Calculated properties

Formula & Case & Method & Remark & Result \\
\hline
gaseous Si(SiMe3)Cl3 & name: trichloro(trimethylsilyl)silane & G0W0@ωB97X-D3(BJ)//ωB97X-D3(BJ) & - & binding energy of occupied level 7, counted from the highest, with levels of like energy grouped 14.1 eV; binding energy of occupied level 8, counted from the highest, with levels of like energy grouped 14.5 eV; binding energy of occupied level 9, counted from the highest, with levels of like energy grouped 14.8 eV; binding energy of occupied level 10, counted from the highest, with levels of like energy grouped 16.0 eV; binding energy of occupied level 11, counted from the highest, with levels of like energy grouped 17.7 eV \\
gaseous GaH(OEt) & name: ethoxohydridogallium & G0W0@ωB97X-D3(BJ)//ωB97X-D3(BJ) & not checked against measurements & binding energy of occupied level 7, counted from the highest, with levels of like energy grouped 13.3 eV; binding energy of occupied level 8, counted from the highest, with levels of like energy grouped 13.7 eV; binding energy of occupied level 9, counted from the highest, with levels of like energy grouped 14.6 eV; binding energy of occupied level 10, counted from the highest, with levels of like energy grouped 15.8 eV; binding energy of occupied level 11, counted from the highest, with levels of like energy grouped 16.4 eV; binding energy of occupied level 12, counted from the highest, with levels of like energy grouped 20.3 eV \\
gaseous CFBrI & name: bromofluoroiodomethyl radical & G0W0@ωB97X-D3(BJ)//ωB97X-D3(BJ) & not checked against measurements & binding energy of occupied level 7, counted from the highest, with levels of like energy grouped 12.9 eV; binding energy of occupied level 8, counted from the highest, with levels of like energy grouped 13.2 eV; binding energy of occupied level 9, counted from the highest, with levels of like energy grouped 16.4 eV; binding energy of occupied level 10, counted from the highest, with levels of like energy grouped 16.9 eV; binding energy of occupied level 11, counted from the highest, with levels of like energy grouped 17.0 eV; binding energy of occupied level 12, counted from the highest, with levels of like energy grouped 17.6 eV \\
gaseous MoClBr3 & name: tribromochloromolybdenum & G0W0@ωB97X-D3(BJ)//ωB97X-D3(BJ) & not checked against measurements & binding energy of occupied level 7, counted from the highest, with levels of like energy grouped 12.6 eV; binding energy of occupied level 8, counted from the highest, with levels of like energy grouped 13.0 eV; binding energy of occupied level 9, counted from the highest, with levels of like energy grouped 13.0 eV; binding energy of occupied level 10, counted from the highest, with levels of like energy grouped 13.4 eV; binding energy of occupied level 11, counted from the highest, with levels of like energy grouped 13.8 eV; binding energy of occupied level 12, counted from the highest, with levels of like energy grouped 24.4 eV \\
gaseous OsS2 & name: osmium disulfide & G0W0@ωB97X-D3(BJ)//ωB97X-D3(BJ) & not checked against measurements & binding energy of occupied level 7, counted from the highest, with levels of like energy grouped 10.7 eV; binding energy of occupied level 8, counted from the highest, with levels of like energy grouped 11.4 eV; binding energy of occupied level 9, counted from the highest, with levels of like energy grouped 11.6 eV; binding energy of occupied level 10, counted from the highest, with levels of like energy grouped 11.8 eV; binding energy of occupied level 11, counted from the highest, with levels of like energy grouped 12.2 eV; binding energy of occupied level 12, counted from the highest, with levels of like energy grouped 12.2 eV \\
gaseous SiH2(OiPr) & name: dihydrido(isopropoxo)silicon & G0W0@ωB97X-D3(BJ)//ωB97X-D3(BJ) & not checked against measurements & binding energy of occupied level 7, counted from the highest, with levels of like energy grouped 13.6 eV; binding energy of occupied level 8, counted from the highest, with levels of like energy grouped 13.8 eV; binding energy of occupied level 9, counted from the highest, with levels of like energy grouped 14.0 eV; binding energy of occupied level 10, counted from the highest, with levels of like energy grouped 14.1 eV; binding energy of occupied level 11, counted from the highest, with levels of like energy grouped 15.3 eV; binding energy of occupied level 12, counted from the highest, with levels of like energy grouped 15.4 eV \\
gaseous SeH(SMe) & name: hydrido(methanethiolato)selenium & G0W0@ωB97X-D3(BJ)//ωB97X-D3(BJ) & - & binding energy of occupied level 7, counted from the highest, with levels of like energy grouped 19.7 eV \\
gaseous YBr2 & name: yttrium dibromide & G0W0@ωB97X-D3(BJ)//ωB97X-D3(BJ) & not checked against measurements & binding energy of occupied level 7, counted from the highest, with levels of like energy grouped 33.7 eV; binding energy of occupied level 8, counted from the highest, with levels of like energy grouped 34.1 eV \\
gaseous Au(CNMe) & name: (methyl isocyanide)gold & G0W0@ωB97X-D3(BJ)//ωB97X-D3(BJ) & not checked against measurements & binding energy of occupied level 7, counted from the highest, with levels of like energy grouped 15.2 eV; binding energy of occupied level 8, counted from the highest, with levels of like energy grouped 15.6 eV; binding energy of occupied level 9, counted from the highest, with levels of like energy grouped 17.3 eV; binding energy of occupied level 10, counted from the highest, with levels of like energy grouped 19.4 eV; binding energy of occupied level 11, counted from the highest, with levels of like energy grouped 25.9 eV; binding energy of occupied level 12, counted from the highest, with levels of like energy grouped 30.9 eV \\
gaseous FeH2(CO) & name: carbonyldihydridoiron & G0W0@ωB97X-D3(BJ)//ωB97X-D3(BJ) & not checked against measurements; a ground state's spin is unsure & binding energy of occupied level 7, counted from the highest, with levels of like energy grouped 12.3 eV; binding energy of occupied level 8, counted from the highest, with levels of like energy grouped 13.0 eV; binding energy of occupied level 9, counted from the highest, with levels of like energy grouped 13.2 eV; binding energy of occupied level 10, counted from the highest, with levels of like energy grouped 13.7 eV; binding energy of occupied level 11, counted from the highest, with levels of like energy grouped 16.6 eV; binding energy of occupied level 12, counted from the highest, with levels of like energy grouped 17.1 eV \\
gaseous PdOBr & name: bromooxopalladium & G0W0@ωB97X-D3(BJ)//ωB97X-D3(BJ) & not checked against measurements & binding energy of occupied level 7, counted from the highest, with levels of like energy grouped 12.8 eV; binding energy of occupied level 8, counted from the highest, with levels of like energy grouped 13.3 eV; binding energy of occupied level 9, counted from the highest, with levels of like energy grouped 13.5 eV; binding energy of occupied level 10, counted from the highest, with levels of like energy grouped 14.8 eV; binding energy of occupied level 11, counted from the highest, with levels of like energy grouped 16.0 eV; binding energy of occupied level 12, counted from the highest, with levels of like energy grouped 16.7 eV \\
gaseous Ti(NMe2)2(OH)2 & name: bis(dimethylamido)dihydroxotitanium & G0W0@ωB97X-D3(BJ)//ωB97X-D3(BJ) & not checked against measurements & binding energy of occupied level 7, counted from the highest, with levels of like energy grouped 11.9 eV; binding energy of occupied level 8, counted from the highest, with levels of like energy grouped 13.0 eV; binding energy of occupied level 9, counted from the highest, with levels of like energy grouped 13.8 eV; binding energy of occupied level 10, counted from the highest, with levels of like energy grouped 15.0 eV; binding energy of occupied level 11, counted from the highest, with levels of like energy grouped 15.3 eV; binding energy of occupied level 12, counted from the highest, with levels of like energy grouped 15.6 eV \\
gaseous SeBr4 & name: selenium tetrabromide & G0W0@ωB97X-D3(BJ)//ωB97X-D3(BJ) & - & binding energy of occupied level 7, counted from the highest, with levels of like energy grouped 15.5 eV \\
gaseous SiFBr2I & name: dibromofluoroiodosilane & G0W0@ωB97X-D3(BJ)//ωB97X-D3(BJ) & - & binding energy of occupied level 7, counted from the highest, with levels of like energy grouped 15.9 eV; binding energy of occupied level 8, counted from the highest, with levels of like energy grouped 16.7 eV; binding energy of occupied level 9, counted from the highest, with levels of like energy grouped 19.0 eV \\
gaseous GeMe(SiH3) & name: methyl(silyl)germanium & G0W0@ωB97X-D3(BJ)//ωB97X-D3(BJ) & not checked against measurements & binding energy of occupied level 7, counted from the highest, with levels of like energy grouped 22.5 eV \\
gaseous SiCl3 & name: silicon trichloride & G0W0@ωB97X-D3(BJ)//ωB97X-D3(BJ) & not checked against measurements & binding energy of occupied level 7, counted from the highest, with levels of like energy grouped 14.9 eV; binding energy of occupied level 8, counted from the highest, with levels of like energy grouped 17.5 eV; binding energy of occupied level 9, counted from the highest, with levels of like energy grouped 18.0 eV; binding energy of occupied level 10, counted from the highest, with levels of like energy grouped 25.7 eV; binding energy of occupied level 11, counted from the highest, with levels of like energy grouped 26.7 eV \\